Calculated properties

DFT (PBEsol) predicts that Ru-decorated Σ7 twist boundary on (111) in face-centered cubic Cu (segregant areal density 0.86 nm^-2) (remark: the same calculation in r2SCAN missed its lab check; the solute's site lies off the boundary plane) has a minimum segregation energy over all sites, relative to the most stable bulk Cu site (negative if bound) of 0.02 eV.